At the PBEsol level, the (001) face of ScBN2 (C2/m) (14.6 Å film) shows an electron work function of 4.42 eV.

According to rev-vdW-DF2, a two-dimensional (2D) nanosheet of 2H graphite (carbon) (2 layers) has an energy of cleavage of 0.40 J/m².

At the PBE level, the (010) face of TaNbGa6 (C2/m) (9.6 Å film) shows an average nearest-neighbor distance of 2.674 Å, a film thickness (nucleus to nucleus) of 7.928 Å and a closest atom–atom distance of 2.606 Å.

At the PBE0@PBE level, the (010) face of Ga2AlAs3 (Imm2) (12.2 Å film) shows a CBM depth below vacuum of 3.55 eV.